Crystal, Symmetry, System, expt., Method, Remark, net magnetic moment μ [μ_B/atom]
SrNiP, "P6̄m2, hexagonal", using the SrPtP cell parameters, -, AM05, doubtful, 0.00
MnW₂Co₃Pt₃Ni₃, "P1̄, triclinic", -, -, GGA-PBEsol, doubtful: it relaxed to a cell whose proportions differ from the given one's by over 8%, 0.40
LaCoRh, "Imma, orthorhombic", -, -, r²SCAN, not the ground state, 0.50
L10 NiFe, -, -, "Fe0.5Ni0.5 (alloy, Fm-3m): saturation moment per atom = 1.56 μB (single crystal, 300 K, disordered, volume magnetization)", WC, -, 1.63
Li₃RhO₄, "Cmmm, orthorhombic", "(010) biaxial strain, ε = -1%", -, GGA-PBEsol, -, 0.00
ZrVN₂, "Pmma, orthorhombic", -, -, HSE06, -, 0.34
CoWF₆, "R3̄, rhombohedral", -, -, GGA-PBEsol, -, 0.12
Ti₃AuN, "Pm3̄m, cubic", "(001) biaxial strain, ε = +3%", -, r²SCAN, -, 0.22